Calculated properties

amorphous In-Ga-Zn oxide (In:Ga:Zn = 2:1:3), O atom (bonded to 2 In and 1 Ga; 1.63 Å from the defect) at interstitial H (charge +1; as a hydroxyl; nearest metals In at 2.5 Å, In at 2.6 Å, Ga at 2.6 Å, Zn at 2.7 Å and In at 2.7 Å)
functional: r²SCAN
remark: not checked against measurements; a learned potential made the glass; without the cell's charged background, about 0.2 eV higher per unit of positive charge; with the core hole its sign may differ
O 1s BE shift (initial state only) vs. mean O BE of the defect-free film: 0.00 eV
initial-state O 1s core-level binding energy shift relative to the same atom in the defect-free structure: 0.38 eV

amorphous In-Zn oxide (In:Zn = 1:1), O atom (bonded to 3 In and 1 Zn; 3.04 Å from the defect) at interstitial H (charge +1; as a hydroxyl; nearest metals In at 2.6 Å, In at 2.7 Å, In at 2.7 Å, In at 2.8 Å and In at 2.9 Å)
functional: r²SCAN
remark: not checked against measurements; a learned potential made the glass; without the cell's charged background, about 0.2 eV higher per unit of positive charge; with the core hole its sign may differ
O 1s BE shift (initial state only) vs. mean O BE of the defect-free film: 0.13 eV
initial-state O 1s core-level binding energy shift relative to the same atom in the defect-free structure: -0.03 eV

a-GaZnO (Ga:Zn = 1:5), O atom (bonded to 1 Ga and 3 Zn; to 1 Ga and 2 Zn without the defect; 3.87 Å from the defect) at an O vacancy holding one H (charge +1; as H on metal; the missing O was bonded to 1 Ga and 3 Zn; nearest metals Ga at 1.8 Å, Zn at 2.1 Å, Zn at 2.6 Å, Zn at 2.8 Å and Ga at 3.2 Å)
functional: r²SCAN
remark: not checked against measurements; a learned potential made the glass; without the cell's charged background, about 0.2 eV higher per unit of positive charge; with the core hole its sign may differ
O 1s BE shift (initial state only) vs. mean O BE of the defect-free film: 0.19 eV
initial-state O 1s core-level binding energy shift relative to the same atom in the defect-free structure: 0.36 eV

amorphous In-Ga-Zn oxide (In:Ga:Zn = 2:1:1), O atom (bonded to 3 In; 3.45 Å from the defect) at interstitial H (charge +1; as a hydroxyl; nearest metals Zn at 2.6 Å, In at 2.7 Å, In at 3.0 Å, In at 3.0 Å and In at 3.0 Å)
functional: r²SCAN
remark: not checked against measurements; a learned potential made the glass; includes a lasting rearrangement of the glass; without the cell's charged background, about 0.2 eV higher per unit of positive charge; with the core hole its sign may differ
O 1s BE shift (initial state only) vs. mean O BE of the defect-free film: -0.45 eV
initial-state O 1s core-level binding energy shift relative to the same atom in the defect-free structure: -0.48 eV

amorphous InGaZnO4 of low density (5.24 g/cm³), O atom (of a hydroxyl; neighbours Zn at 1.90 Å (which has 4 O), In at 2.14 Å (5 O); H at 0.972 Å; 0.97 Å from the defect) at interstitial H (charge +1; as a hydroxyl; nearest metals Zn at 2.5 Å, In at 2.7 Å, Zn at 3.0 Å, Zn at 3.1 Å and Ga at 3.4 Å)
functional: r²SCAN
remark: not checked against measurements; a learned potential made the glass; includes a lasting rearrangement of the glass; without the cell's charged background, about 0.2 eV higher per unit of positive charge; with the core hole its sign may differ
O 1s BE shift (initial state only) vs. mean O BE of the defect-free film: 0.24 eV
initial-state O 1s core-level binding energy shift relative to the same atom in the defect-free structure: 0.84 eV

a-InGaZnO (In:Ga:Zn = 1:4:1), O atom (bonded to 2 Ga and 1 Zn; 3.09 Å from the defect) at an O vacancy holding two H (charge 0; as two H on metals; the missing O was bonded to 1 In, 1 Ga and 2 Zn; nearest metals Zn at 1.9 Å, Zn at 2.0 Å, In at 2.2 Å, Ga at 2.3 Å and Ga at 3.6 Å)
functional: r²SCAN
remark: not checked against measurements; a learned potential made the glass; includes a lasting rearrangement of the glass; with the core hole its sign may differ
O 1s BE shift (initial state only) vs. mean O BE of the defect-free film: 0.14 eV
initial-state O 1s core-level binding energy shift relative to the same atom in the defect-free structure: 0.04 eV

a-InZnO (In:Zn = 2:1), O atom (bonded to 2 In and 2 Zn; 3.03 Å from the defect) at interstitial H (charge -1; as a hydroxyl; nearest metals Zn at 2.4 Å, Zn at 2.7 Å, Zn at 2.7 Å, In at 2.8 Å and In at 2.9 Å)
functional: r²SCAN
remark: not checked against measurements; a learned potential made the glass; it may ionize in a larger cell; metals trap two of the electrons, and in HSE06 such forms are almost never as stable as charge +1; includes a lasting rearrangement of the glass; without the cell's charged background, about 0.2 eV higher per unit of positive charge; with the core hole its sign may differ
O 1s BE shift (initial state only) vs. mean O BE of the defect-free film: -0.07 eV
initial-state O 1s core-level binding energy shift relative to the same atom in the defect-free structure: -0.18 eV

a-GaZnO (Ga:Zn = 5:1), O atom (bonded to 2 Ga and 1 Zn; 3.05 Å from the defect) at an O vacancy (charge +2; the missing O was bonded to 2 Ga and 1 Zn; nearest metals Ga at 2.0 Å, Ga at 2.1 Å, Zn at 2.5 Å, Ga at 3.6 Å and Zn at 3.7 Å)
functional: r²SCAN
remark: not checked against measurements; a learned potential made the glass; without the cell's charged background, about 0.2 eV higher per unit of positive charge; with the core hole its sign may differ
O 1s BE shift (initial state only) vs. mean O BE of the defect-free film: 0.30 eV
initial-state O 1s core-level binding energy shift relative to the same atom in the defect-free structure: 0.40 eV

amorphous Ga-Zn oxide (Ga:Zn = 2:1), O atom (of a hydroxyl; neighbours Ga at 1.88 Å (which has 5 O), Zn at 2.01 Å (5 O); H at 0.972 Å; 0.97 Å from the defect) at interstitial H (charge -1; as a hydroxyl; nearest metals Ga at 2.4 Å, Zn at 2.5 Å, Zn at 2.7 Å, Ga at 3.2 Å and Ga at 3.2 Å)
functional: r²SCAN
remark: not checked against measurements; a learned potential made the glass; metals trap two of the electrons; without the cell's charged background, about 0.2 eV higher per unit of positive charge; with the core hole its sign may differ
O 1s BE shift (initial state only) vs. mean O BE of the defect-free film: 0.55 eV
initial-state O 1s core-level binding energy shift relative to the same atom in the defect-free structure: 0.30 eV

a-GaZnO (Ga:Zn = 1:1), O atom (bonded to 1 Ga and 2 Zn; 3.44 Å from the defect) at an O vacancy (charge +2; the missing O was bonded to 2 Ga and 1 Zn; nearest metals Zn at 2.5 Å, Ga at 2.9 Å, Ga at 2.9 Å, Zn at 2.9 Å and Ga at 3.1 Å)
functional: r²SCAN
remark: not checked against measurements; a learned potential made the glass; includes a lasting rearrangement of the glass; without the cell's charged background, about 0.2 eV higher per unit of positive charge; with the core hole its sign may differ
O 1s BE shift (initial state only) vs. mean O BE of the defect-free film: -0.69 eV
initial-state O 1s core-level binding energy shift relative to the same atom in the defect-free structure: 0.05 eV

amorphous In-Ga-Zn oxide (In:Ga:Zn = 2:3:1), O atom (bonded to 2 In, 1 Ga and 1 Zn; 2.67 Å from the defect) at interstitial H (charge -1; as a hydroxyl; nearest metals Ga at 2.1 Å, Ga at 2.3 Å, In at 2.4 Å, Zn at 2.7 Å and Zn at 3.2 Å)
functional: r²SCAN
remark: not checked against measurements; a learned potential made the glass; the structure isn't a minimum in HSE06; metals trap two of the electrons, and in HSE06 such forms are almost never as stable as charge +1; without the cell's charged background, about 0.2 eV higher per unit of positive charge; with the core hole its sign may differ
O 1s BE shift (initial state only) vs. mean O BE of the defect-free film: 0.03 eV
initial-state O 1s core-level binding energy shift relative to the same atom in the defect-free structure: 0.04 eV

amorphous In-Ga oxide (In:Ga = 2:1), O atom (bonded to 2 In and 1 Ga; 2.75 Å from the defect) at an O vacancy holding one H (charge -1; as H on metal; the missing O was bonded to 3 In and 1 Ga; nearest metals In at 1.9 Å, Ga at 2.1 Å, In at 2.1 Å, In at 2.6 Å and In at 3.3 Å)
functional: r²SCAN
remark: not checked against measurements; a learned potential made the glass; the structure isn't a minimum in HSE06; it may ionize in a larger cell; metals trap two of the electrons, and in HSE06 such forms are almost never as stable as charge +1; without the cell's charged background, about 0.2 eV higher per unit of positive charge; with the core hole its sign may differ
O 1s BE shift (initial state only) vs. mean O BE of the defect-free film: -0.26 eV
initial-state O 1s core-level binding energy shift relative to the same atom in the defect-free structure: -0.14 eV

a-InGaZnO (In:Ga:Zn = 1:1:2), O atom (neighbours Ga at 1.97 Å (which has 4 O), Ga at 1.98 Å (4 O), Zn at 1.99 Å (4 O), In at 2.31 Å (5 O); 1.99 Å from the defect) at an O vacancy (charge +2; the missing O was bonded to 1 Ga and 3 Zn; nearest metals Zn at 1.7 Å, Zn at 2.4 Å, Ga at 2.4 Å, Zn at 3.0 Å and Ga at 3.3 Å)
functional: r²SCAN
remark: not checked against measurements; a learned potential made the glass; includes a lasting rearrangement of the glass; without the cell's charged background, about 0.2 eV higher per unit of positive charge; with the core hole its sign may differ
O 1s BE shift (initial state only) vs. mean O BE of the defect-free film: 0.46 eV
initial-state O 1s core-level binding energy shift relative to the same atom in the defect-free structure: 0.98 eV

a-InZnO (In:Zn = 1:5), O atom (bonded to 3 In and 1 Zn; 3.39 Å from the defect) at an O vacancy (charge 0; the missing O was bonded to 1 In and 3 Zn; nearest metals In at 2.1 Å, Zn at 2.2 Å, Zn at 2.5 Å, Zn at 2.7 Å and Zn at 3.1 Å)
functional: r²SCAN
remark: not checked against measurements; a learned potential made the glass; it may ionize in a larger cell; with the core hole its sign may differ
O 1s BE shift (initial state only) vs. mean O BE of the defect-free film: -0.21 eV
initial-state O 1s core-level binding energy shift relative to the same atom in the defect-free structure: -0.10 eV

a-InGaO (In:Ga = 1:5), O atom (bonded to 1 In and 2 Ga; 2.90 Å from the defect) at an O vacancy holding one H (charge +1; as H on metal; the missing O was bonded to 1 In and 2 Ga; nearest metals Ga at 1.8 Å, In at 2.3 Å, Ga at 3.0 Å, Ga at 3.6 Å and Ga at 3.7 Å)
functional: r²SCAN
remark: not checked against measurements; a learned potential made the glass; includes a lasting rearrangement of the glass; without the cell's charged background, about 0.2 eV higher per unit of positive charge; with the core hole its sign may differ
O 1s BE shift (initial state only) vs. mean O BE of the defect-free film: -0.14 eV
initial-state O 1s core-level binding energy shift relative to the same atom in the defect-free structure: 0.06 eV

a-InGaZnO (In:Ga:Zn = 3:1:2), O atom (bonded to 3 In; 3.93 Å from the defect) at interstitial H (charge -1; as H on metal; nearest metals Zn at 1.7 Å, In at 1.9 Å, In at 2.2 Å, In at 2.8 Å and In at 3.2 Å)
functional: r²SCAN
remark: not checked against measurements; a learned potential made the glass; usually not the lowest form at this charge; without the cell's charged background, about 0.2 eV higher per unit of positive charge; with the core hole its sign may differ
O 1s BE shift (initial state only) vs. mean O BE of the defect-free film: -0.37 eV
initial-state O 1s core-level binding energy shift relative to the same atom in the defect-free structure: -0.01 eV